Computed values

| compound | space group | functional | result |
|---|---|---|---|
| Rb2TcCl5F | I4mm | r2SCAN+rVV10 shifted to the HSE06 gap | long-wavelength refractive index 1.81; high-frequency dielectric constant ε_∞ 3.27; refractive index at 589 nm 1.86; double refraction at long wavelengths 0.081; birefringence at a wavelength of 589 nm 0.099; V-number 21 |
| C₄H₆O₂N₂ | Pc, #7 | r2SCAN+rVV10 shifted to the HSE06 gap | long-wavelength refractive index 1.60; high-frequency dielectric constant ε_∞ 2.56; refractive index at 589 nm 1.62; double refraction at long wavelengths 0.177; birefringence at a wavelength of 589 nm 0.189; V-number 54 |
| K₂YNb₅O₁₅ | Cmmm, #65 | r2SCAN shifted to the HSE06 gap | long-wavelength refractive index 2.21; high-frequency dielectric constant ε_∞ 4.88; refractive index at 589 nm 2.30; double refraction at long wavelengths 0.126; birefringence at a wavelength of 589 nm 0.147; V-number 18 |
| Sr₃TeO₄Br₂ | Amm2, #38 | r2SCAN shifted to the HSE06 gap | long-wavelength refractive index 1.85; high-frequency dielectric constant ε_∞ 3.42; refractive index at 589 nm 1.88; double refraction at long wavelengths 0.099; birefringence at a wavelength of 589 nm 0.107; V-number 35 |
| Ca₂Bi₂O₂S₃ | C2/m, #12 | r2SCAN shifted to the HSE06 gap + SOC | long-wavelength refractive index 2.85; high-frequency dielectric constant ε_∞ 8.10; refractive index at 589 nm 3.44; double refraction at long wavelengths 0.766; birefringence at a wavelength of 589 nm 1.448; direct optical absorption onset E_onset at 1 μm⁻¹ 1.83 eV |
| La₂YRhO₆ | P2₁/c, #14 | r2SCAN shifted to the HSE06 gap | long-wavelength refractive index 2.16; high-frequency dielectric constant ε_∞ 4.65; refractive index at 589 nm 2.21; double refraction at long wavelengths 0.032; birefringence at a wavelength of 589 nm 0.035; V-number 30 |
| C15H14N2O | P-1 | r2SCAN+rVV10 shifted to the HSE06 gap | long-wavelength refractive index 1.77; high-frequency dielectric constant ε_∞ 3.14; refractive index at 589 nm 1.81; double refraction at long wavelengths 0.241; birefringence at a wavelength of 589 nm 0.265; V-number 27 |
| ordered WTe₁.₅Se₀.₅ | P-6m2, #187 | r2SCAN+rVV10 shifted to the HSE06 gap | long-wavelength refractive index 3.76; high-frequency dielectric constant ε_∞ 14.1; refractive index at 589 nm 4.30; double refraction at long wavelengths 0.755; birefringence at a wavelength of 589 nm 0.830; direct optical absorption onset E_onset at 1 μm⁻¹ 1.39 eV |